| compound | system | functional | remark | BDE(0 K) [eV] |
|---|---|---|---|---|
| the gas-phase dissociation P2 → P + P | parent molecule: diphosphorus | CCSD(T)//ωB97X-D3(BJ) | not checked against measurements | 4.83 |
| gas-phase dissociation GeCl3(OiPr) → GeCl2(OiPr) + Cl | - | PBE0-D3(BJ)//ωB97X-D3(BJ) | not checked against measurements | 3.80 |
| gas-phase dissociation GaMe(NCO) → Ga(NCO) + CH3 | - | CCSD(T)//ωB97X-D3(BJ) | not checked against measurements | 0.89 |
| gas-phase dissociation PHEt → PH + C2H5 | - | B2GP-PLYP-D3(BJ)//ωB97X-D3(BJ) | not checked against measurements | 2.69 |
| gas-phase dissociation Hf(CF3)(OMe)3 → Hf(OMe)3 + CF3 | - | r2SCAN-D4//ωB97X-D3(BJ) | not checked against measurements | 3.28 |
| gas-phase dissociation disilazane → SiH3NH + SiH3 | - | r2SCAN-D4//ωB97X-D3(BJ) | not checked against measurements | 4.29 |
| the gas-phase dissociation WCl5(OEt) → WCl5 + OEt | - | B2GP-PLYP-D3(BJ)//ωB97X-D3(BJ) | not checked against measurements; a structure keeps a stray imaginary mode | 3.13 |
| gas-phase BeF<sub>2</sub> fragmenting into BeF and atomic fluorine | - | CCSD(T)//ωB97X-D3(BJ) | not checked against measurements | 7.26 |
| the gas-phase dissociation MoBr(CO)2 → MoBr(CO) + CO | - | CCSD(T)//ωB97X-D3(BJ) | not checked against measurements; a ground state's spin is unsure | 1.23 |
| gas-phase dissociation GeCl2(NMe2)2 → GeCl2(NMe2) + NMe2 | - | B2GP-PLYP-D3(BJ)//ωB97X-D3(BJ) | not checked against measurements | 3.07 |
| gas-phase SiF<sub>3</sub>Cl fragmenting into SiF<sub>2</sub>Cl and atomic fluorine | - | B2GP-PLYP-D3(BJ)//ωB97X-D3(BJ) | not checked against measurements | 6.83 |
| InO → In + O (gas phase) | - | r2SCAN-D4//ωB97X-D3(BJ) | not checked against measurements | 3.48 |
| the gas-phase dissociation CH2(SiCl3)2 → SiCl3CH2SiCl2 + Cl | parent molecule: bis(trichlorosilyl)methane | r2SCAN-D4//ωB97X-D3(BJ) | not checked against measurements | 4.64 |
| the gas-phase dissociation AlMe(nPr) → AlMe + nPr | - | B2GP-PLYP-D3(BJ)//ωB97X-D3(BJ) | not checked against measurements | 1.64 |
| the gas-phase dissociation BCl2(NH3) → BCl2 + NH3 | - | CCSD(T)//ωB97X-D3(BJ) | not checked against measurements | 1.07 |
| vapor-phase Rh(SiH<sub>3</sub>)(CO)<sub>2</sub> splitting into neutral Rh(CO)<sub>2</sub> and SiH<sub>3</sub> fragments | - | B2GP-PLYP-D3(BJ)//ωB97X-D3(BJ) | not checked against measurements | 3.04 |
| gas-phase dissociation SnEtCl2 → SnCl2 + C2H5 | - | r2SCAN-D4//ωB97X-D3(BJ) | not checked against measurements | 0.81 |
| the gas-phase dissociation CoMe(CO)2 → Co(CO)2 + CH3 | - | CCSD(T)//ωB97X-D3(BJ) | not checked against measurements | 1.75 |
| gas-phase dissociation c-C5H10 → C5H9 (SMILES [CH]1CCCC1) + H | parent molecule: cyclopentane | ωB97M-V//ωB97X-D3(BJ) | not checked against measurements | 4.05 |
| gas-phase dissociation SiF4(py) → SiF4 + pyridine | py: pyridine | r2SCAN-D4//ωB97X-D3(BJ) | not checked against measurements | 0.43 |
| gas-phase dissociation MoCpH2 → MoH2 + Cp | - | PBE0-D3(BJ)//ωB97X-D3(BJ) | not checked against measurements | 3.36 |
| vapor-phase ScI<sub>2</sub>(OH) splitting into neutral ScI<sub>2</sub> and OH fragments | - | PBE0-D3(BJ)//ωB97X-D3(BJ) | not checked against measurements | 5.32 |
| PtF → Pt + F (gas phase) | - | r2SCAN-D4//ωB97X-D3(BJ) | not checked against measurements; a ground state's spin is unsure | 3.61 |
| vapor-phase TiCl<sub>4</sub>(PH<sub>3</sub>) splitting into neutral TiCl<sub>4</sub> and PH<sub>3</sub> fragments | - | ωB97M-V//ωB97X-D3(BJ) | not checked against measurements | 0.12 |